First-principles data

diffusion of subsurface S toward the stepped Mo(321) surface, 1.8 S/nm², subsurface (2.15–4.3 Å) → surface, most stable sites by BEEF-vdW on rescaled rev-vdW-DF2 geometries (remark: not checked against measurements; metastable, as a structure with a displaced host atom lies over 1 eV lower; the saddle leads to a state with a displaced host atom; not the effective barrier, as the route passes a lower minimum that would trap the atom) → energy of the saddle point relative to the starting site, without zero-point energy 0.40 eV
(101) face of α-cristobalite (SiO2) bearing 4.9 single silanols (≡Si–OH) per square nanometre, reaction Y-O-H* + SiH3(NiPr2) → Y-O-SiH3* + HNiPr2 (next cycle's ligand exchange; following O-H* + YCp3 → O-Y(C5H5)2* + CpH and then O-Y(C5H5)2* + H2O → O-Y(C5H5)(OH)* + CpH and then O-Y(C5H5)(OH)* + H2O → O-Y(OH)2* + CpH; the grafted Y is bonded to three O and one OH of the surface), 1.63 nm² supercell by HSE06-D3(BJ)//r2SCAN+rVV10 (remark: not checked against measurements; a surface group had already gained or lost an atom, unlike in the equation; the reference surface relaxed to a lower form; the starting fragment isn't quite the equation's) → binding energy of the reactant to the surface (negative if bound) -0.82 eV, E_rxn (non-interacting reactants to non-interacting products) -0.91 eV, reaction energy from isolated reactants to adsorbed products (before desorption) -1.34 eV, energy of desorption of the volatile reaction product 0.43 eV
wurtzite AlN with 25% Mg and 12.5% Ta on the cation sublattice, (0001) film, -3% biaxial strain, Al30Mg12Ta6N48 SQS cell, homogeneous polarization switching via the h-BN-like structure by GGA-PBEsol (remark: not checked against measurements) → ferroelectric switching barrier 421.8 meV per formula unit, relative energy of the reversed state (initial state = 0, dopants not redistributed) -0.7 meV per formula unit, ½ΔP on switching, c-axis component 137.6 μC/cm²
surface reaction Mo(C6H6)2(ads) → Mo(C6H6)(ads) + C6H6(ads) on Mo/N-terminated β-Mo2N(001) by harmonic transition-state theory on r2SCAN+rVV10//rev-vdW-DF2 (remark: the same calculation in rev-vdW-DF2 missed its lab check on barriers; an adsorbed state has a lower form, perhaps behind a barrier; the path may rise further; a lower path, on which other bonds change too, may exist; only an estimate, as no saddle converged) → base-10 logarithm of the forward reaction rate constant in s⁻¹ at 200 °C 0.0, base-10 logarithm of the forward reaction rate constant in s⁻¹ at 300 °C 2.3, base-10 logarithm of the forward reaction rate constant in s⁻¹ at 400 °C 3.8
bare Ru(0001), band of the Si-Cl stretch of Cl bonded to Si (mixed with the Ru-Si stretch of Si bonded to three Cl and Ru; one mode per cell) at the reacting site after the step SiCl4 → SiCl3* + Cl*, 1.0 nm² cell by r2SCAN+rVV10 (remark: such values missed their lab check in r2SCAN+rVV10; the product may have lower forms) → harmonic frequency ω 553 cm⁻¹
zircon-type HfSiO4, (N_O + Ti_Hf) complex, charge +1, atom: O with 1 N at 1.51 Å, 1 Si at 1.73 Å and 1 Ti at 2.05 Å, 1.5 Å from the defect by r2SCAN ΔSCF (remark: such values missed their lab check) → O 1s core-level shift relative to the perfect crystal 2.54 eV, O 1s initial-state CLS vs. defect-free bulk 2.98 eV, final-state contribution to the O 1s core-level shift relative to the perfect crystal -0.44 eV
surface reaction SiH2I2(ads) → SiHI2(ads) + H(ads) on Ni/Si-terminated NiSi(111) initially covered with 6.9 Cl adatoms per nm², surface cell area 1.16 nm² by RPBE//rev-vdW-DF2 (remark: not checked against measurements; it may split as it lands; the layer rearranges into a higher form than its reference, and a lower one may exist) → reaction energy for separately adsorbed reactants and products 1.16 eV
Pt(111) at +1.5% biaxial strain by r2SCAN+rVV10 (remark: the slab's magnetism may be an artefact) → E_vac − EF 5.76 eV
clean (110) surface of tantalum, surface Ta atom (bonded to 10 Ta, and to 2 Cl and W of the adsorbate; 0.1 Å above the adsorbate-free surface's top heavy atom) beside the adsorbed product of the step WCl4* → WCl3* + Cl* (earlier: WCl5 dissociates at its bond to Cl), adsorbate coverage of 0.81 per nm² by RPBE ΔSCF on r2SCAN+rVV10 geometries (remark: its lab check passed, but had no case like this; the product may have lower forms) → EB(Ta 4f7/2) (EF = 0, calibrated to one experimental line) 22.34 eV, Ta 4f7/2 relative binding energy (substrate line set to zero) 0.77 eV
first intermediate in the aqueous cleavage of the Si-Si bond of Si(SiH3)2F-SiH3 (a cluster model of silicon) by F⁻ with NH4⁺, 3 further explicit waters, etchant at 1 mol/L, its parts already together, associative path; at this point: adduct by B3LYP-D4/C-PCM → Si–Si_LG distance (LG: leaving group) 2.342 angstrom
zincblende ZnS (space group No. 216), H_i defect, charge +1, C3v symmetry, local vibrational mode: the highest of 4 found about its light atoms, mainly a stretch of S-H by RPBE at r2SCAN's lattice → harmonic wavenumber for a supercell of 64 lattice sites with single-k-point sampling 2604 cm⁻¹
a shorted capacitor of polar (Pca21) ZrO2 (001) between C-ended TiC(111) electrodes, 8 cation planes thick, rock-salt TiC strained to fit the film, single domain, polarization counted from cubic fluorite, polarity named as it started, at the interface that the polarization points away from by r2SCAN+rVV10 (remark: not checked against measurements; the film didn't stay uniform, so its phase and any polarization are only the starting ones; an electrode reconstructed; an interface reacted; the film reconstructed here) → areal density of O(film)–C(electrode) contacts 2.5 per nm², closest O(film)···C(electrode) contact 1.35 angstrom, mean interfacial bond length between film O and electrode C 1.36 angstrom, areal density of O(film)–Ti(electrode) contacts 16.3 per nm², closest O(film)···Ti(electrode) contact 1.94 angstrom, mean interfacial bond length between film O and electrode Ti 2.07 angstrom
Zn/Hf co-substituted Al0.75Sc0.25N in the layered hexagonal phase, kept flat, with cation-site fractions of 2.08% and 2.08%, respectively, zero stress, one Al34Sc12HfZnN48 special quasirandom structure (SQS) by r2SCAN+rVV10 (remark: the same calculation in HSE06 missed its lab check) → calculated electronic band gap (counting any defect levels) 2.24 eV
WF6 adsorbed on hydroxylated tetragonal SrTiO3(001), SrO-terminated, with 3.3 OH bridging two Sr and 3.3 lattice OH per nm², molecularly adsorbed at 0.83 per nm² by rev-vdW-DF2//r2SCAN+rVV10 (remark: not checked against measurements; the real surface's reconstruction is left out; the surface is metastable, as it has a lower form; a bond of the surface opens) → adsorption energy E_ads (negative = exothermic) -2.96 eV
the reaction HCOOH* → CHOH* + O* on Ir(211) precovered with 1.6 (EtCp) per nm², 1.82 nm² cell by RPBE//rev-vdW-DF2 (remark: any barrier to entering the layer is left out) → transition-state level on the energy profile, with the gas-phase reactant as zero 0.42 eV
GaN, Ru_i defect, charge +1, spin 1/2, about Cs symmetry, nucleus: Ga with 4 N at 1.93 to 1.95 Å, 3.93 Å from the atom with the most spin by PBEsol on HSE06 geometries (remark: this charge is never the stable one; the isotropic part lacks core polarization) → A_iso(⁶⁹Ga) 67.2 MHz, dipolar hyperfine coupling T(⁶⁹Ga) (A∥ = A_iso + 2T) 5.00 MHz
coherent epitaxial Si0.5Ge0.5 film on Si(001), Si atom (bonded to 1 H at 1.64 Å, 3 Si at 2.33 to 2.34 Å and 1 Ge at 2.56 Å; bonded to the added H; 0.4 Å into the Si0.5Ge0.5 from the interface) at interstitial H (charge -1; 0.5 Å into the Si from the interface) in a stack by PBEsol ΔSCF on HSE06 geometries (remark: atoms' shifts narrowly missed their lab check; one small model of the interface; the frozen core made Si's shifts 12% too large in test molecules) → EB(Si 2p) − ⟨EB⟩(Si 2p inside defect-free Si0.5Ge0.5) -0.42 eV, initial-state contribution to the Si 2p core-level shift relative to the mean line position inside defect-free Si0.5Ge0.5 -0.49 eV, final-state contribution to the Si 2p binding-energy shift relative to the mean line inside defect-free Si0.5Ge0.5 0.07 eV
amorphous In-Ga-Zn-O (In:Ga:Zn = 1:2:1), O atom (neighbours Ga at 1.95 Å (which has 4 O), Ga at 1.95 Å (4 O), In at 2.25 Å (5 O), Zn at 2.32 Å (4 O); 1.58 Å from the defect) at an O vacancy (charge +2; the missing O was bonded to 1 In, 1 Ga and 1 Zn; nearest metals Ga at 1.9 Å, Zn at 2.1 Å, In at 3.0 Å, In at 3.1 Å and In at 3.4 Å) by HSE06 on r2SCAN geometries (remark: such values missed their lab check; a learned potential made the glass; the structure isn't a minimum in HSE06; includes a lasting rearrangement of the glass; the sign means little, as η is near 1) → NQCC C_Q for ¹⁷O 3.34 MHz, quadrupole asymmetry parameter η 0.94
AlSb, Li_Al defect by HSE (remark: a further charge may be stable) → upper limit of the stable charge-state range 0.00 e, lowest stable net charge -2 e
Sc at the Σ17 (410) symmetric tilt grain boundary about [001] in fcc Cu, solute in place of Cu, solute density per area 3.79 nm⁻² by PBEsol + Landauer transport (remark: the same calculation in r2SCAN missed its lab check on pure metals' clean boundaries; may not be converged) → solute-induced increase in specific grain boundary resistance 0.126 fΩ m², ASR (area-specific resistance) 0.254 fΩ m², average reflection probability R 22.5 %, area-normalised Landauer conductance, G/A 0.8837 ×10¹⁵ S/m²
amorphous In-Ga-Zn oxide (In:Ga:Zn = 2:3:1), Ga atom (neighbours O at 1.88, 1.92, 1.94 and 2.00 Å; H at 1.61 Å; nearest metal Ga at 2.99 Å; 1.61 Å from the defect) at an O vacancy holding one H (charge -1; as H on metal; the missing O was bonded to 1 In, 2 Ga and 1 Zn; nearest metals In at 1.6 Å, Ga at 2.0 Å, Ga at 2.1 Å, Zn at 2.7 Å and Ga at 3.5 Å) by HSE06 ΔSCF on r2SCAN geometries (remark: not checked against measurements; a learned potential made the glass; it may ionize in a larger cell; metals trap two of the electrons, and in HSE06 such forms are almost never as stable as charge +1; without the cell's charged background, about 0.2 eV higher per unit of positive charge) → Ga 2p BE shift vs. mean Ga BE of the defect-free film -0.36 eV
bare (10-10) facet of hexagonal wurtzite ZnO, Ti atom (in C9H21O3Ti; bonded to 3 O, and to 2 O and Zn of the surface) of the adsorbed product of the step Ti(OiPr)4 → Ti(OiPr)3* + OiPr*, adsorbate coverage of 0.75 per nm² by PBEsol ΔSCF on r2SCAN+rVV10 geometries (remark: not checked against measurements; the product may have lower forms; less sure, as electrons probably drifted into a level that the hole pulls down; less sure for a transition metal in a compound) → core-level Ti 2p3/2 binding-energy shift (relative to Ti bonded to 4 O in gaseous Ti(OiPr)4) 0.53 eV
Ta_Si at the coincidence-site-lattice interface between Si-terminated CoSi2(111) and bilayer graphene, one solute per 1.10 nm² of interface, 3:7 surface-cell match, rotation angle 10.9°, graphene under 0.1% and 0.1% in-plane strain by r2SCAN+rVV10 (remark: not checked against measurements; an idealized interface, with no sites tried inside the graphene) → energy to move a solute from a substitutional site in bulk CoSi2 to the CoSi2 fracture surface (negative if bound) -0.27 eV
pre-abstraction complex for AlH(CH3)2 + Br → Al(CH3)2 + HBr (gas phase), spin doublet by PW6B95-D3(BJ)//ωB97X-D3(BJ) (remark: not checked against measurements) → 298 K enthalpy referenced to the isolated reactants -131.5 kJ mol⁻¹